| formula | space group | system | functional | remark | result |
|---|---|---|---|---|---|
| clean Cu(111) surface | - | bis(cyclopentadienyl)cobalt adsorbed on a full inhibitor layer of aniline (bound by aniline → C6H6N* + ½ H2; 5.4 per nm²), surface cell area 1.48 nm² | r2SCAN+rVV10 | not checked against measurements | molecular adsorption energy (negative if bound) -0.58 eV |
| Al-doped polar orthorhombic HfO2 (Pca2₁) with Al on 6.25% of cation sites and charge-compensating vacancies on 1.56% of O sites | - | (111) film, -1% biaxial strain, one Hf30Al2O63 SQS | r2SCAN meta-GGA | not checked against measurements | lattice constant a 5.224 Å; lattice constant b 4.999 Å; lattice constant c 5.023 Å |
| clean W(110) surface | - | reaction Hf(NMe2)4 → C8H23HfN4* + H* (by C-H scission; Hf(NMe2)4 = tetrakis(dimethylamido)hafnium) at a full inhibitor layer of ethanol (bound by EtOH → C2H5O* + ½ H2; 6.7 per nm²), surface cell area 1.48 nm² | r2SCAN+rVV10 | not checked against measurements; a product has no bond to the surface, and might desorb; the inhibitors move aside, over an unknown barrier | reaction energy (from the separated reactants to the adsorbed products) 0.33 eV |
| zinc-blende GaAs | F-43m | vacancy on As's site, charge +3, no free-carrier scattering, 1e20 defects/cm³ | HSE06 (partly with r2SCAN force constants) + T-matrix and Boltzmann transport | the same calculation in r2SCAN missed its lab check on dopants that give free carriers; the defect's scattering is probably a little low; a lower structure may have been missed; this charge state may not be the stable one | reduction of the lattice thermal conductivity at 300 K 64 %; added thermal resistivity at 300 K 38 m K/kW |
| amorphous indium gallium zinc oxide with an atomic ratio of In:Ga:Zn = 2:2:1 | - | In atom (bonded to 6 O; 2.70 Å from the defect) at interstitial H (charge -1; as a hydroxyl; nearest metals Ga at 2.7 Å, In at 2.7 Å, In at 2.8 Å, In at 2.9 Å and In at 3.1 Å) | r2SCAN meta-GGA | such values missed their lab check, which had only other elements; a learned potential made the glass; metals trap two of the electrons, and in HSE06 such forms are almost never as stable as charge +1 | quadrupole coupling C_Q of ¹¹⁵In 293 MHz; field-gradient asymmetry η 0.57 |
| bare monoclinic ZrO2(-111) substrate | - | ordered monolayer of the thiol C11H24S (R-SH → RS* + H*, R = undecyl, H* on a surface anion), packing density 4.51 molecules/nm², 2 per supercell | BEEF-vdW on rev-vdW-DF2 geometries | not checked against measurements; protons moved, so the layer isn't quite the equation's product | reaction energy per molecule (from the uncoated surface and the gas, negative if favourable) -1.23 eV |
| amorphous SiO2 with 4.1 OH per nm² | - | etch step (*O)SiF3 + HF(g) → *OH + SiF4(g) (HF breaking the last Si-O back bond; once the site has reacted with 2 HF), at a site where one Si atom starts bonded to F at 1.57, F at 1.57, F at 1.57, O at 1.59 Å, 1.45 nm² cell | rev-vdW-DF2//r2SCAN+rVV10 | not checked against measurements; a better way to the gas may need less; one patch of a glass that a learned potential made; one site of one small amorphous model; the surface is metastable, as it has a lower form | desorption energy of the gaseous product 0.26 eV |
| gaseous IrCl2⁻ | - | triplet, anion of: iridium dichloride | ωB97M-V//ωB97X-D3(BJ) | the singlet is spin-contaminated, so the true gap is probably about twice this | electronic energy of the singlet relative to the triplet 0.40 eV |
| bare CoSi2(111), ending in a Si-Co-Si trilayer | - | Cl atom (bonded to S; one of 2 alike) of intact adsorbed SOCl2, coverage 0.91 per nm² | r2SCAN+rVV10 | at best metastable, as a reacted form is lower | bond length Cl-S 2.13 Å; height above the adsorbate-free surface's top heavy atom 2.8 Å |
| a free-standing (011) film of 8 cation layers cut from antipolar orthorhombic (Pbca) HfO2 | - | indexed on a 10.0 × 5.2 × 5.0 Å cell, with 3 H2O taken up on each face per 72 Å² cell | LDA on r2SCAN+rVV10 geometries | the same calculation in r2SCAN+rVV10 missed its lab check | surface energy (mean of both faces, relative to the crystal and free H2O at 0 K) 0.51 J/m²; energy change from the bare film (per H2O taken up, negative if favorable) -2.341 eV |
| indium gallium zinc oxide (ZnInGaO4) | #160 | Ga-site Re (Re_{Ga}), dopant-favourable growth limit, (Δμ_Re, Δμ_Ga) = (0, -1.71) eV with respect to the elements | r2SCAN with HSE06 band edges | not checked against measurements | formation energy with Fermi level at valence band top (charge +2) -2.62 eV; formation energy with Fermi level at valence band top (charge +1) -0.37 eV; formation energy with Fermi level at valence band top (charge 0) 2.41 eV; formation energy with Fermi level in mid gap 0.40 eV |
| monoclinic (P21/c) Hf0.5Zr0.5O2 with Al on 6.25% of the cation sites and compensating vacancies on 1.56% of the O sites | - | stress-free, one quasi-random Hf15Zr15Al2O63 cell | r2SCAN+rVV10 | - | effective coordination number of Al 5.2; mean bond length of Al 1.923 Å; effective coordination number of Hf 6.6; mean bond length of Hf 2.122 Å; effective coordination number of Zr 6.5; mean bond length of Zr 2.129 Å |
| substitutional silicon at the Hf site in the 180° polarization domain wall lying on (010) in Pca2_1 HfO2 | - | with the tetragonal pattern reversed and the polar layers in register, which is locally Pbca, at +1% biaxial strain across the polar axis, charge 0, defect at (0, 0, 0) of the non-polar parent's cell, one defect per 53 Å² of wall, wall moving with oxygen crossing the cation plane | r2SCAN on r2SCAN+rVV10 geometries | not checked against measurements; a lower path may be missing | barrier for the wall to step through the defect (easier direction) 0.789 eV; barrier for the wall to step through the defect (harder direction) 1.128 eV; highest overall climb for the wall to pass the defect (easier direction) 1.556 eV; highest overall climb for the wall to pass the defect (harder direction) 1.556 eV |
| SiH3(NMe2) adsorbed on bare θ-TaN(0001), ending in Ta | - | coverage 1.12 per nm², reacted: split into SiH2 (on Ta), H (on Ta) and C2H6N (on Ta), 1 Si-H and 1 Si-N bonds opened | rev-vdW-DF2 | the same calculation in r2SCAN+rVV10 missed its lab check; the surface is metastable, as it has a lower form; other products may be lower | reactive adsorption energy from the gas (negative if exothermic) -4.71 eV |
| wet-etch step in which NH3 in water breaks the Si-F bond of SiF3-F | - | extra explicit waters: 3, etchant: 1 M, mechanism: associative | DLPNO-CCSD(T)/CBS//B3LYP-D4 plus ωB97M-V/SMD solvation | this method missed its lab check; no saddle was found, so a constrained structure stands in for it; in ωB97M-V/SMD it lies below a neighboring minimum, so is no barrier from that side | Gibbs energy of the first transition state relative to the separated reactants (Si-O forms and 2 H transfers, 25 °C) 32.8 kJ/mol |
| gaseous OF | - | name: oxygen monofluoride | ωB97X-D3(BJ) | - | zero-point energy 0.073 eV; harmonic wavenumber 1176 cm-1 |
| bare (100)-oriented silicon surface with asymmetric dimers in a primitive (2×2) pattern | - | N atom (bonded to 2 C and Zr; one of 2 alike) of intact adsorbed Zr(NMe2)4, adsorption density 0.85 nm⁻² | r2SCAN+rVV10 | - | shortest bond length N-C 1.45 Å; longest bond length N-C 1.46 Å; bond length N-Zr 2.07 Å; height above the adsorbate-free surface's top heavy atom 3.4 Å |
| surface reaction CHCC_ads → CH_ads + C2_ads on RuAl(100), Al termination | - | - | harmonic transition-state theory on RPBE//rev-vdW-DF2 | - | log10 of the forward rate constant in s⁻¹ (200 °C) -9.3; log10 of the forward rate constant in s⁻¹ (300 °C) -5.4; log10 of the forward rate constant in s⁻¹ (400 °C) -2.6; log10 of the backward rate constant in s⁻¹ (300 °C, per site at unit coverages) 2.4 |
| EI fragmentation ZrF4(OH2) + e⁻ → [H2O]⁺ + ZrF4 + 2e⁻ (gas phase) | - | - | ωB97M-V//ωB97X-D3(BJ) | not checked against measurements | thermochemical threshold energy at 0 K 13.18 eV |
| amorphous In-Ga oxide (In:Ga = 2:1) | - | O vacancy (charge +1; the missing O was bonded to 1 In and 2 Ga; nearest metals Ga at 2.0 Å, In at 2.1 Å, Ga at 2.6 Å, Ga at 2.9 Å and In at 3.6 Å) | LAK on r2SCAN geometries | not checked against measurements; a learned potential made the glass; the structure isn't a minimum in HSE06; it may ionize in a larger cell; this form is never the stable one in HSE06 | standard deviation of the whole ESR pattern from In, Ga and H hyperfine splittings 241.9 mT; standard deviation of the whole ESR pattern from In, Ga and H hyperfine splittings (without the nucleus that adds most) 60.9 mT; participation ratio of the spin (as a share of a cell of about 180 atoms) 0.083 |
| one gallium atom incorporated on the scandium sublattice of Al3Sc at 2.6 Å below the Al/Sc-terminated (111) face | - | - | BEEF-vdW on rescaled rev-vdW-DF2 geometries | the same calculation in rev-vdW-DF2 missed its lab check on pure metals | substitution energy (Ga taken from gaseous GaH3 minus 3/2 H2, Sc returned to solid Sc) 0.89 eV; segregation energy (from the like site 4.9 Å deep, negative if this site is favored) -0.51 eV |
| gas-phase negative ion formation via e⁻ + SiHCl → SiH + Cl⁻ | - | - | CCSD(T)//ωB97X-D3(BJ) | not checked against measurements | thermochemical threshold energy at 0 K 0.86 eV |
| gas-phase reaction WOF4(PMe3) → WOF4 + PMe3 | - | - | PBE0-D3(BJ) | - | W-P distance to the leaving ligand in the reactant 2.813 Å; total Wiberg-Mayer bond order to the leaving ligand 0.30; relaxed force constant of the bond that breaks 69 N/m; Bader charge on the leaving ligand in the reactant 0.19 e; electronic dissociation energy to unrelaxed fragments 130 kJ/mol |
| amorphous indium gallium zinc oxide with an atomic ratio of In:Ga:Zn = 5:1:3 | - | Zn atom (bonded to 4 O; 3.87 Å from the defect) at an O vacancy holding two H (charge 0; as two H on metals; the missing O was bonded to 2 In and 1 Zn; nearest metals In at 2.1 Å, In at 2.1 Å, Zn at 2.2 Å, In at 3.2 Å and Zn at 3.2 Å) | LAK on r2SCAN geometries | such values missed their lab check; a learned potential made the glass | quadrupole coupling C_Q of ⁶⁷Zn -30.6 MHz |